First-principles data

crystal  space group  system  functional  remark  result
BaBOF3  P2_1/c  silicon atom occupying a boron lattice site, 1 of 8 replaced  DFT-PBEsol  -  net spin moment of the cell 1 μB; largest spin moment on one atom 0.116 μB
MgIn2Se4  P-42m  neutral indium vacancy defect, 28 atoms/cell  DFT-r2SCAN  -  net spin moment of the cell 1 μB; largest spin moment on one atom 0.153 μB
CoSb2O3Br2  -  lead atom occupying an antimony lattice site in a sheet, x_Pb = 25%  r2SCAN+rVV10  not the ground state  net spin moment of the cell 7 μB; largest spin moment on one atom 2.772 μB
TaMnPt2  P4/mmm  hafnium atom occupying a tantalum lattice site, 1 of 8 replaced  DFT-r2SCAN  -  net spin moment of the cell 16.75 μB; largest spin moment on one atom 3.205 μB
corundum-type In2O3  R-3c  iridium atom occupying an indium lattice site, 1 of 12 replaced  vdW-DF2  -  net spin moment of the cell 0.060 μB; largest spin moment on one atom 0.042 μB
β-GaSe  P6_3/mmc  cobalt atom occupying a selenium lattice site, 1 of 16 replaced  rVV10  doubtful  net spin moment of the cell 1 μB
Rb2Sb2Al2O7  P-3m1  nitrogen atom occupying an oxygen lattice site (5-fold site), 1 of 14 replaced  LAK  -  net spin moment of the cell 1 μB; largest spin moment on one atom 0.596 μB
SrCa2CuF8  P-1  neutral hydrogen at an interstitial site, 36 atoms/cell  DFT-HSE06  -  net spin moment of the cell 2 μB; largest spin moment on one atom 0.768 μB
KCuSe  P63/mmc  As substituting for Se, 1 in 8  DFT-PBEsol  doubtful  net spin moment of the cell 0.329 μB; largest spin moment on one atom 0.038 μB
Co2FeSi  Fm-3m  palladium atom occupying an iron lattice site, 1 of 8 replaced  TASK  doubtful  net spin moment of the cell 42.16 μB
InGa3N2As2  R3m  oxygen atom occupying a nitrogen lattice site (next to 4 Ga), x_O = 25%  DFT (LDA)  doubtful  net spin moment of the cell 0.167 μB; largest spin moment on one atom 0.089 μB
rock salt YN  Fm-3m  ruthenium atom occupying an yttrium lattice site, 1 of 16 replaced  r2SCAN+D3(BJ)  -  net spin moment of the cell 1 μB; largest spin moment on one atom 0.612 μB
Li2SiO3  Cmc2_1  neutral silicon vacancy defect, 36 atoms/cell  DFT-PBEsol  -  net spin moment of the cell 2 μB
ordered Sc0.5Al0.5N  P4mm  neutral aluminum vacancy defect (site 1 of 3), 48 atoms/cell  DFT-r2SCAN  doubtful: the moment doesn't fit the electron count, so bands are partly filled on this k-mesh  net spin moment of the cell 1.157 μB; largest spin moment on one atom 0.164 μB
AlSBr  C2/m  neutral sulfur-on-bromine antisite defect, 36 atoms/cell  DFT (LDA)  -  net spin moment of the cell 0.967 μB; largest spin moment on one atom 0.345 μB
PrZnSbO  P4/nmm  neutral oxygen vacancy defect, 32 atoms/cell  MVS  -  net spin moment of the cell 18 μB
TaIrCoAl  R3m  neutral hydrogen at an interstitial site, 32 atoms/cell  DFT-r2SCAN  doubtful: the moment doesn't fit the electron count, so bands are partly filled on this k-mesh  net spin moment of the cell 0.777 μB; largest spin moment on one atom 1.635 μB
BaCuAsS4  I-4  neutral As vacancy, 28-atom cell  DFT-PBEsol  doubtful: the moment doesn't fit the electron count, so bands are partly filled on this k-mesh  net spin moment of the cell 0.887 μB; largest spin moment on one atom 0.130 μB
SiC2N4  Pn-3m  cadmium atom occupying a silicon lattice site, 1 of 4 replaced  BLYP  -  net spin moment of the cell 1.912 μB; largest spin moment on one atom 0.235 μB
VSbO5  C2/c  Sn substituting for Sb, 1 in 4  DFT-r2SCAN  -  net spin moment of the cell 1 μB; largest spin moment on one atom 0.315 μB
β-Li3TaO4  -  tin atom occupying a tantalum lattice site, 1 of 4 replaced  EV93  -  net spin moment of the cell 0.998 μB; largest spin moment on one atom 0.280 μB
MgPt3O8  R-3m  neutral platinum-on-magnesium antisite defect, 48 atoms/cell  r2SCAN+D3(BJ)-ATM  -  net spin moment of the cell 2.003 μB; largest spin moment on one atom 0.094 μB
cubic antiperovskite Ca3GeO  Pm-3m  W substituting for Ca, 1 in 24  r2SCAN+D3(BJ)-ATM  doubtful: the moment doesn't fit the electron count, so bands are partly filled on this k-mesh  net spin moment of the cell 3 μB; largest spin moment on one atom 1.705 μB
MgTiTa2O8  C2  Bi substituting for Ti, 1 in 4  DFT-r2SCAN  -  net spin moment of the cell 1 μB; largest spin moment on one atom 0.162 μB